Simulation summary

Formula  Symmetry  System  Theory  Energy relative to the R3 order with 100% unlike pairs [meV/atom]
ScGaAl2O6  R3, No. 146  ordered R3 structure with 38% unlike-atom pairs  DFT-PBEsol  1.806